At the PBE level, L10 TiGa [P4/mmm] (remark: without LO-TO splitting) shows a highest zone-center phonon frequency of 258 cm-1.